crystal & case & functional & remark & result \\
\hline
m-HfO2 & nearest-neighbor Zr_Hf–O_i pair, charge -1, spin 1/2, about C1 symmetry, nucleus: O with 3 Hf at 2.05 to 2.10 Å, 4.44 Å from the atom with the most spin & HSE & this charge is never the stable one & ¹⁷O hyperfine coupling (Axx + Ayy + Azz)/3 -5.04 MHz; ¹⁷O dipolar hyperfine coupling T (A∥ = a_iso + 2T) -3.01 MHz; electric quadrupole interaction constant eQV_zz/h of O-17 -0.85 MHz; EFG asymmetry parameter η 0.83; net spin within the atom's Voronoi cell 0.017 electrons; PAW-sphere s spin population of the atom 0.001 electrons \\
(101)-oriented alpha-cristobalite SiO2 with 4.9 Q3 Si-OH surface sites per nm² & band of the O-H stretch of OH bonded to Si (one mode per cell) at the reacting site after the step O-SiMe3* + BCl3 → O-BCl2* + SiMe3Cl (earlier: SiMe3(NMe2) binds at O-H and loses NMe2 as HNMe2), 1.6 nm² cell & r²SCAN+rVV10 & such values missed their lab check in r2SCAN+rVV10; the product may have lower forms & harmonic frequency 3811 cm-1; anharmonic wavenumber ν̃_anh (Morse approximation) 3625 cm-1; ν̃_harm with H replaced by ²H 2775 cm-1 \\